Simulation summary

CHCHCC* → CHCHC* + C* on the Mo/N-terminated β-Mo2N(001) surface; r2SCAN+rVV10//rev-vdW-DF2 (remark: the same calculation in rev-vdW-DF2 missed its lab check; a much lower path may exist); intrinsic activation energy of the surface step, from the adsorbed reactant: 1.29 eV